Task: estimate the DFT-r2SCAN result for MnCoNbSi2 [I-4m2] (remark: not the ground state; doubtful).
Answer: ΔEf -0.38 eV/atom

Task: estimate the vdW-DF2 result for Ca2FeO3 [Immm] (remark: doubtful: it includes the strain energy of another functional's geometry).
Answer: ΔEf -2.66 eV/atom